First-principles data

hexagonal MoBr3 in P63/mcm, hexagonal by rev-vdW-DF2 (remark: has imaginary modes; open d shells are described poorly without a U) -> d_min(Br-Mo) 2.590 angstrom, shortest Mo-Mo interatomic distance 3.038 angstrom
monoclinic MoOBr3 in P21/c, monoclinic by rev-vdW-DF2 (remark: open d shells are described poorly without a U) -> d_min(Br-Mo) 2.445 angstrom, d_min(Br-O) 3.107 angstrom, d_min(Mo-O) 1.741 angstrom